DFT results

Compound; Symmetry; Functional; Result; lab value
tetragonal CsLiCdTe₂; I4̄m2; PBEsol; "C13 12.45 GPa; C33 29.97 GPa; C44 11.60 GPa; Poisson's ratio from the Hill-averaged bulk and shear moduli 0.247; longitudinal wave velocity of the polycrystalline aggregate 2.682 km/s; polycrystalline transverse sound velocity 1.554 km/s"; -
tetragonal MgNi₂Al; P4/mmm; AM05; "C13 107.8 GPa; C33 139.4 GPa; C44 100.5 GPa; Poisson's ratio from the Hill-averaged bulk and shear moduli 0.301; longitudinal wave velocity of the polycrystalline aggregate 5.972 km/s; polycrystalline transverse sound velocity 3.189 km/s"; -
MgYCu2; P4/mmm; PBEsol; "C13 56.26 GPa; C33 117.0 GPa; C44 33.20 GPa; isotropically averaged Drude plasma energy 5.524 eV; basal-plane Drude plasma energy ħω_p 5.502 eV; free-carrier plasma energy in the c direction 5.567 eV"; -
tetragonal YBiO₂I₂; P4mm; rVV10; "C13 17.02 GPa; C33 34.58 GPa; C44 12.73 GPa; Poisson's ratio from the Hill-averaged bulk and shear moduli 0.255"; -
tetragonal ordered In₀.₄Al₀.₆Sb; I4̄m2; r²SCAN; "C13 38.08 GPa; C33 75.67 GPa; C44 35.50 GPa; Poisson's ratio from the Hill-averaged bulk and shear moduli 0.268; empirical-model Hv 4.225 GPa; longitudinal wave velocity of the polycrystalline aggregate 4.278 km/s"; -
CsK3H4; I4/mmm; LDA; "C13 8.91 GPa; C33 41.64 GPa; C44 7.28 GPa; Poisson's ratio from the Hill-averaged bulk and shear moduli 0.279; longitudinal wave velocity of the polycrystalline aggregate 3.591 km/s; polycrystalline transverse sound velocity 1.988 km/s"; -
tetragonal LiBaAgVSe₄; I4̄; PBEsol; "C13 27.97 GPa; C33 49.46 GPa; C44 11.63 GPa; largest on-site spin moment 1.012 μB; Poisson's ratio from the Hill-averaged bulk and shear moduli 0.355; longitudinal wave velocity of the polycrystalline aggregate 3.372 km/s"; -
hexagonal AuCuGa₂O₄; P6̄m2; HSE06; "C13 104.5 GPa; C33 485.7 GPa; C44 29.89 GPa; Poisson's ratio from the Hill-averaged bulk and shear moduli 0.339; longitudinal wave velocity of the polycrystalline aggregate 5.546 km/s; polycrystalline transverse sound velocity 2.739 km/s"; -
In2Ni2Te; P-6m2; r²SCAN; "C13 58.57 GPa; C33 125.1 GPa; C44 13.51 GPa; largest on-site spin moment 0.352 μB; Poisson's ratio from the Hill-averaged bulk and shear moduli 0.375; longitudinal wave velocity of the polycrystalline aggregate 3.857 km/s"; -
rhombohedral BeMg₃S₂Se₂; R3m; PBEsol; "C13 38.44 GPa; C33 111.3 GPa; C44 13.82 GPa; Poisson's ratio from the Hill-averaged bulk and shear moduli 0.351; longitudinal wave velocity of the polycrystalline aggregate 5.377 km/s; polycrystalline transverse sound velocity 2.575 km/s"; -
In4AlP5; I-4m2; PBEsol; "C13 55.41 GPa; C33 99.00 GPa; C44 45.81 GPa; Poisson's ratio from the Hill-averaged bulk and shear moduli 0.289; empirical-model Hv 5.230 GPa; longitudinal wave velocity of the polycrystalline aggregate 5.163 km/s"; -
trigonal ordered Hg₀.₂₅Mg₀.₇₅Se₀.₇₅Te₀.₂₅; P3m1; PBEsol; "C13 32.89 GPa; C33 59.17 GPa; C44 12.36 GPa; Poisson's ratio from the Hill-averaged bulk and shear moduli 0.363; longitudinal wave velocity of the polycrystalline aggregate 3.638 km/s; polycrystalline transverse sound velocity 1.685 km/s"; -
hexagonal BaNiZn; P6̄m2; PBEsol; "C13 32.18 GPa; C33 63.32 GPa; C44 22.08 GPa; isotropically averaged Drude plasma energy 3.632 eV; basal-plane Drude plasma energy ħω_p 3.791 eV; free-carrier plasma energy in the c direction 3.292 eV"; -
NbPt3; P4/mmm; r²SCAN; "C13 191.1 GPa; C33 382.0 GPa; C44 97.46 GPa; Poisson's ratio from the Hill-averaged bulk and shear moduli 0.338; longitudinal wave velocity of the polycrystalline aggregate 4.554 km/s; polycrystalline transverse sound velocity 2.250 km/s"; -
rhombohedral Zn₂Ga₂O₅; R3m; PBEsol; "C13 111.9 GPa; C33 294.3 GPa; C44 49.75 GPa; Poisson's ratio from the Hill-averaged bulk and shear moduli 0.367; longitudinal wave velocity of the polycrystalline aggregate 6.409 km/s; polycrystalline transverse sound velocity 2.937 km/s"; -
MnNi4; I4/m; PBEsol; "C13 165.7 GPa; C33 277.5 GPa; C44 142.0 GPa; largest on-site spin moment 3.099 μB; Poisson's ratio from the Hill-averaged bulk and shear moduli 0.292; longitudinal wave velocity of the polycrystalline aggregate 6.094 km/s"; Ni0.8Mn0.2 (alloy): ordered moment = 0.98 μB (for Mn, 96 K, in 20 kOe field, neutron diffuse scattering)
rhombohedral ordered Mg₀.₅Cd₀.₂₅Zn₀.₂₅Se; R3m; PBEsol; "C13 35.52 GPa; C33 87.17 GPa; C44 13.90 GPa; Poisson's ratio from the Hill-averaged bulk and shear moduli 0.353; longitudinal wave velocity of the polycrystalline aggregate 4.112 km/s; polycrystalline transverse sound velocity 1.959 km/s"; -
tetragonal MoZn₂Ga; P4/mmm; vdW-DF2; "C13 79.87 GPa; C33 118.3 GPa; C44 53.84 GPa; Poisson's ratio from the Hill-averaged bulk and shear moduli 0.338"; -
BaPdNiGa; R3m; PBEsol; "C13 30.34 GPa; C33 90.85 GPa; C44 12.46 GPa; isotropically averaged Drude plasma energy 4.069 eV; basal-plane Drude plasma energy ħω_p 4.719 eV; (ρλ)_avg over directions 15.48 10⁻¹⁶ Ω m²"; -
YAgP; P-6m2; PBEsol; "C13 53.04 GPa; C33 139.4 GPa; C44 57.97 GPa; isotropically averaged Drude plasma energy 4.000 eV; basal-plane Drude plasma energy ħω_p 3.966 eV; free-carrier plasma energy in the c direction 4.067 eV"; -
trigonal TlHgRhI₆; P312; PBEsol; "C13 12.22 GPa; C33 17.40 GPa; C44 7.76 GPa; Poisson's ratio from the Hill-averaged bulk and shear moduli 0.371; longitudinal wave velocity of the polycrystalline aggregate 1.977 km/s; polycrystalline transverse sound velocity 0.895 km/s"; -
Cd4SO3; P63mc; PBEsol; "C13 79.33 GPa; C33 115.9 GPa; C44 15.03 GPa; Poisson's ratio from the Hill-averaged bulk and shear moduli 0.420; longitudinal wave velocity of the polycrystalline aggregate 4.250 km/s; polycrystalline transverse sound velocity 1.574 km/s"; -
tetragonal Zr₂TiNi; P4/mmm; LDA; "C13 117.5 GPa; C33 149.2 GPa; C44 60.90 GPa; Poisson's ratio from the Hill-averaged bulk and shear moduli 0.353; longitudinal wave velocity of the polycrystalline aggregate 5.216 km/s; polycrystalline transverse sound velocity 2.487 km/s"; -
Y2Tl2SSe3; P3m1; PBEsol; "C13 30.48 GPa; C33 83.00 GPa; C44 25.68 GPa; Poisson's ratio from the Hill-averaged bulk and shear moduli 0.271; longitudinal wave velocity of the polycrystalline aggregate 3.470 km/s; polycrystalline transverse sound velocity 1.946 km/s"; -